DFT results

Task: estimate the HSE06 hybrid DFT result for a Si–Al defect pair (SiHf–AlHf) in ferroelectric orthorhombic HfO2 (charge 0, spin 1/2, about C1 symmetry, nucleus: O with 1 Si at 1.66 Å and 2 Hf at 2.19 to 2.34 Å, 2.57 Å from the atom with the most spin) (remark: a lower, rearranged state exists; the electron may be partly the host's own).
Answer: isotropic part of the ¹⁷O hyperfine tensor -15.7 MHz, electron–nuclear dipolar coupling constant T for ¹⁷O (A∥ = A_iso + 2T) -10.5 MHz, ¹⁷O CQ -4.48 MHz, EFG asymmetry parameter η 0.34, atomic spin population (Voronoi partitioning) 0.058 electrons and PAW-sphere s spin population of the atom 0.002 electrons

Q: What does r²SCAN on HSE06 geometries give for a La–Hf defect pair (LaAl–HfAl) in corundum (Al2O3) (charge 0, spin 1/2, about C3 symmetry, nucleus: O with 2 Al at 1.83 to 1.84 Å, 1 Hf at 2.11 Å and 1 La at 2.48 Å, 2.11 Å from the atom with the most spin, mean of 3 alike) (remark: in a test radical the isotropic part was over 25% off the all-electron value)?
A: The isotropic part of the ¹⁷O hyperfine tensor is -5.73 MHz and the electron–nuclear dipolar coupling constant T for ¹⁷O (A∥ = A_iso + 2T) is -3.76 MHz.